Ba4GaSbO8 [No. 65] | r²SCAN | mean atoms-in-molecules (AIM) basin volume for Ba: 23.4 Å3 | mean atoms-in-molecules (AIM) basin volume for Ga: 7.4 Å3 | mean atoms-in-molecules (AIM) basin volume for Sb: 8.8 Å3 | mean atoms-in-molecules (AIM) basin volume for O: 13.9 Å3
U2N2Se [No. 164] | r²SCAN | mean atoms-in-molecules (AIM) basin volume for U: 18.3 Å3 | mean atoms-in-molecules (AIM) basin volume for N: 13.1 Å3 | mean atoms-in-molecules (AIM) basin volume for Se: 26.8 Å3
Ca4AuBi2 [R-3m] | r2SCAN+rVV10 | mean atoms-in-molecules (AIM) basin volume for Ca: 16.1 Å3 | mean atoms-in-molecules (AIM) basin volume for Au: 35.8 Å3 | mean atoms-in-molecules (AIM) basin volume for Bi: 56.4 Å3
mullite-type NdMn2O5 | r2SCAN+U | mean atoms-in-molecules (AIM) basin volume for Nd: 15.6 Å3 | mean atoms-in-molecules (AIM) basin volume for Mn: 7.9 Å3 | mean atoms-in-molecules (AIM) basin volume for O: 12.3 Å3
V2Mo [No. 12] | r²SCAN | mean atoms-in-molecules (AIM) basin volume for V: 12.2 Å3 | mean atoms-in-molecules (AIM) basin volume for Mo: 17.6 Å3
GaNpSn2Br8 [No. 10] | r2SCAN+U | mean atoms-in-molecules (AIM) basin volume for Ga: 24.4 Å3 | mean atoms-in-molecules (AIM) basin volume for Np: 22.4 Å3 | mean atoms-in-molecules (AIM) basin volume for Sn: 24.4 Å3 | mean atoms-in-molecules (AIM) basin volume for Br: 41.0 Å3
C2H10AlB5N2O10 [No. 7] | r2SCAN+rVV10 | mean atoms-in-molecules (AIM) basin volume for N: 12.5 Å3 | mean atoms-in-molecules (AIM) basin volume for H: 4.2 Å3 | mean atoms-in-molecules (AIM) basin volume for Al: 3.5 Å3 | mean atoms-in-molecules (AIM) basin volume for B: 1.5 Å3 | mean atoms-in-molecules (AIM) basin volume for C: 8.1 Å3 | mean atoms-in-molecules (AIM) basin volume for O: 16.5 Å3
Al2O3 [R3m] | r²SCAN | mean atoms-in-molecules (AIM) basin volume for Al: 3.3 Å3 | mean atoms-in-molecules (AIM) basin volume for O: 12.8 Å3